First-principles data

formula & space group & functional & result \\
\hline
Mg$_{2}$VSbO$_{6}$ & #146 & r2SCAN shifted to the HSE06 gap & n(E ⊥ c) at 589 nm 1.93; refractive index along the c axis at 589 nm 1.92 \\
BiCrGeO$_{6}$ & #102 & r2SCAN+U shifted to the HSE06 gap & n(E ⊥ c) at 589 nm 2.34; refractive index along the c axis at 589 nm 2.48 \\
TlGdP$_{2}$S$_{6}$ & #4 & r2SCAN+rVV10 shifted to the HSE06 gap & refractive index n$_{b}$ at 589 nm 2.52; refractive index at 589 nm in a direction 36° from the a axis 2.57; principal refractive index at 589 nm (axis inclined 37° to c) 2.62 \\
CsHgVBr6 & C2 & r2SCAN+U+rVV10 shifted to the HSE06 gap & principal refractive index at 589 nm (axis inclined 26° to c) 1.89; refractive index at 589 nm in a direction 27° from the a axis 1.99; refractive index at 589 nm nearly normal to the ac plane 2.01 \\
BaZrSiO5 & C2/c & r2SCAN shifted to the HSE06 gap & index of refraction at 589 nm approximately perpendicular to the bc-plane 1.81; refractive index n$_{b}$ at 589 nm 1.86; principal refractive index at 589 nm (axis inclined 7° to c) 1.90 \\
potassium sodium indium chloride KNaIn$_{2}$Cl$_{8}$ & #82 & r2SCAN+rVV10 shifted to the HSE06 gap & n(E ⊥ c) at 589 nm 1.75; refractive index along the c axis at 589 nm 1.73 \\
PbPa2Se6 & P-31m & r2SCAN+rVV10 shifted to the HSE06 gap & n(E ⊥ c) at 589 nm 3.78; refractive index along the c axis at 589 nm 3.63 \\
barium aluminum zirconium oxide Ba$_{3}$Al$_{2}$ZrO$_{8}$ & #164 & r2SCAN shifted to the HSE06 gap & n(E ⊥ c) at 589 nm 1.89; refractive index along the c axis at 589 nm 1.93 \\